Formula; Case; Functional; Remark; Ti 2p3/2 BE (vs. EF, one-point calibration to experiment) [eV]
pristine TiN (100) facet; "surface Ti atom (bonded to 5 N, and to Br of the adsorbate; level with the adsorbate-free surface's top heavy atom; one of 4 alike) beside intact adsorbed TiBr4, coverage 0.86 per nm²"; r2SCAN ΔSCF on r2SCAN+rVV10 geometries; "its lab check passed, but had no case like this; its calibration, in a metal, may not carry over"; 454.86